Compound, Space group, System, Method, Remark, Result
Ga2O3 (gallium(III) oxide), C2/m, "β-Ga2O3 structure, b < c < a, β = 104°, (100)[011] shear, other stress components relaxed", PBEsol, the same calculation in r2SCAN missed its lab check, ideal shear strength (first maximum of the true stress) 16.5 GPa
GaAs (gallium arsenide), -, "N(As)–V(Ga) center, charge -2, spin 1/2, about C1 symmetry, nucleus: As with 3 Ga at 2.43 to 2.47 Å, 3.52 Å from the atom with the most spin", HSE06, the isotropic part lacks core polarization; in a test radical the isotropic part was over 25% off the all-electron value, isotropic part of the ⁷⁵As hyperfine interaction 389 MHz; axial component T of the As-75 hyperfine tensor (A∥ = a_iso + 2T) 77.1 MHz
Si (silicon), -, "Pt(Si)–H(i) center, charge 0, Cs symmetry, local vibrational mode: the highest of 3, mainly a stretch of Pt-H", PBEsol at r²SCAN's lattice, -, harmonic wavenumber for a supercell of 64 lattice sites with single-k-point sampling 1865 cm⁻¹
gas-phase dissociative electron attachment e⁻ + MeCHO → CH3CO + H⁻, -, parent molecule: acetaldehyde, B2GP-PLYP-D3(BJ)//ωB97X-D3(BJ), not checked against measurements, minimum energy thermochemically required for the reaction at 0 K 3.16 eV
"dried amorphous SiO2, with strained, exposed Si and 1.4 free OH per nm²", -, "reaction BuSH → SBu* + H* (by S-H scission, opening one of the surface's Si-O bonds; BuSH = butanethiol), 1.45 nm² cell", optB88-vdW//r²SCAN+rVV10, r2SCAN+rVV10 missed its lab check on barriers; one patch of a glass that a learned potential made; the slab has a lower form, surface reaction barrier starting from the adsorbed state 0.48 eV; TS energy relative to separated reactants -0.87 eV
Mo3Si (trimolybdenum silicide), Pm-3n, "(110) surface, outer planes as cut: Mo2/Mo2/Si2/Mo2 at depths of 0.0/0.9/1.7/2.6 Å", optB88-vdW//rev-vdW-DF2, not checked against measurements, work function 4.85 eV
m-hafnia, -, "As(O), 4-fold Hf-coordinated O site, mean distance 2.20 Å, total magnetic moment 0 μB for q = +3 and 1 μB for q = +2, metastable configuration for q = +2", r²SCAN + one-dimensional multiphonon theory with HSE06 coupling, "it has rearranged away from the named sites; one charge is never the lowest (negative U); the host also self-traps holes; the repulsion is overstated; such values missed their lab check badly, and real capture can be far faster", "hole capture cross-section σp at room temperature via direct multiphonon emission, defect charge q = +2 before capture 4e-24 cm²"
gaseous Hf(MeCp)2Me⁺, -, "singlet, cation of: methylbis(methylcyclopentadienyl)hafnium", ωB97X-D3(BJ), -, min. Hf-C distance (centre to ligand) 2.221 Å; longest Hf–C distance from the central atom to a ligand 2.468 Å; smallest C-Hf-MeCp angle 110 degrees; largest C-Hf-MeCp angle 111 degrees; MeCp-Hf-MeCp angle 138 degrees
low-density amorphous InGaZnO4 (5.53 g/cm³), -, "O atom (bonded to 1 Ga and 2 Zn; to 1 Ga and 3 Zn without the defect; 3.57 Å from the defect) at an O vacancy (charge 0; the missing O was bonded to 1 Ga and 3 Zn; nearest metals Zn at 1.7 Å, Ga at 1.8 Å, Zn at 2.2 Å, Zn at 3.3 Å and Zn at 3.5 Å)", r2SCAN, such values missed their lab check; a learned potential made the glass, ¹⁷O quadrupole coupling constant (C_Q) -3.20 MHz; EFG tensor asymmetry 0.75
the second transition state in the aqueous cleavage of the Al-O bond of AlF2(H2O)-OAl(OH)2(H2O) (a cluster model of Al2O3) by F⁻, -, "3 further explicit waters, etchant at 1 mol/L, a path on which the metal first binds the new group; at this point: Al-O breaks", ωB97M-V/SMD//B3LYP-D4, -, Al–O(leaving group) Wiberg bond index 0.08; q_IAO(central Al) 1.56 e; leaving-oxygen IAO charge -0.92 e
a Si dangling bond (backed by two Si and one O) near the interface of HfSiO4 on Si(001), -, "0.6 Å into the Si from interface 2, the lower (001) face of Si against HfSiO4, total charge +1, reaction: Si-H + H on an anion → bare Si + H2", HSE06, one path at one site in one model; the reactants have a lower arrangement; this method missed its lab check, E(initial) w.r.t. isolated neutral DB + gas-phase H2 + hole at E_VBM(Si) -0.93 eV
"Cl-doped amorphous In-Ga-O (one Cl_O, In:Ga = 1:1)", -, "relative to half a molecule each of Cl2 and O2, electron chemical potential at the CBM, O site with original nearest neighbours Ga at 1.84, 1.84 Å and In at 2.18 Å", HSE06 (relaxed in HSE06), "a learned potential made the glass; not checked against measurements; one site in one model; the ion has left its site, so it's more like an interstitial near a neutral vacancy", formation energy in charge state -1 3.48 eV